Simulation summary

Task: estimate the r2SCAN on HSE06 geometries result for the complex formed by an O interstitial and an O interstitial in β-Ga2O3 (space group C2/m, no. 12) (charge +1, spin 1/2, about C1 symmetry, nucleus: O with 3 Ga at 1.84 to 1.94 Å, 2.69 Å from the atom with the most spin) (remark: this charge is never the stable one; in a test radical the isotropic part was over 25% off the all-electron value).
Answer: isotropic ¹⁷O hyperfine coupling a -2.72 MHz and axial ¹⁷O hyperfine coupling b (A∥ = a + 2b) -3.49 MHz